At the PBE level, GaAlNSb (P-6m2) (remark: doubtful) shows a N(E) within ~0.2 eV of E<sub>F</sub> of 0.219 states/eV per atom.
In experiments on SnS2 (berndtite, P-3m1), the formation enthalpy is -40 kcal/mol. At the r2SCAN+D3(BJ) level, SnS2 (P63/mmc) (remark: doubtful: it includes the strain energy of another functional's geometry) shows an enthalpy of formation of -0.28 eV/atom.